Compound; Symmetry; System; Method; Remark; E_surf [J m-2]; lab value
ZnTe; F-43m; (110) surface, 13.1 Å film; DFT-LDA; doubtful: it includes the strain energy of another functional's geometry; 0.41; surface energy 0.56 J/m² ((110) face, fracture energy, fracture experiments)
Al2GaP3; P3m1, No. 156; (11-20) slab, d_slab = 5.8 Å; GGA-PBEsol; -; 1.01; -
Mo2TaW; Cmm2, No. 35; (010) slab, d_slab = 11.4 Å; r²SCAN; -; 3.04; -
B2HfTi; Pmn2_1, No. 31; (100) slab, d_slab = 4.7 Å; GGA-PBEsol; -; 3.18; -
Ga2AlP2As; Imm2; (010) surface, 7.8 Å film; RPBE; doubtful: it includes the strain energy of another functional's geometry; 0.60; -
ilmenite NaSbO3; R-3; (10-11) surface, 18.0 Å film; PET-MAD-S 1.6 (machine-learned potential); -; 1.18; -
LaPd2Sb2; P4/nmm, No. 129; (100) slab, d_slab = 6.9 Å; PET-OMat-S (machine-learned potential); -; 0.72; -
InLiO; P4/mmm; (110) surface, 6.4 Å film; GGA-PBEsol; doubtful: it includes the strain energy of another functional's geometry; 0.56; -
BiCa2; I4/mmm, No. 139; (100) slab, d_slab = 12.1 Å; PET-OMat-S (machine-learned potential); -; 0.51; -
FeB-type HfSi; Pnma; (010) surface, 9.4 Å film; rev-vdW-DF2; doubtful: it includes the strain energy of another functional's geometry; 2.15; -
L12 Cu3Pt; -; (111) slab, d_slab = 10.8 Å; MEAM (force field); -; 1.38; -
Mo2Si6Ti; C222, No. 21; (001) slab, d_slab = 13.0 Å; PET-OMat-S (machine-learned potential); -; 1.81; -
fluorite-type F2Sr; -; (110) slab, d_slab = 6.0 Å; GGA-PBE; -; 0.70; F2Sr (fluorite, Fm-3m): surface energy 0.356 J/m² (controlled cleavage)
ZrSiC2; P3m1; (11-20) surface, 6.6 Å film; r²SCAN+SOC; doubtful: it includes the strain energy of another functional's geometry; 1.39; -
CoGeNiSi; Pmn2_1, No. 31; (010) slab, d_slab = 10.6 Å; DFT-LDA; doubtful: it includes the strain energy of another functional's geometry; 2.64; -
SeSnTi; P3m1, No. 156; (11-20) slab, d_slab = 5.0 Å; GGA-PBEsol; -; 0.80; -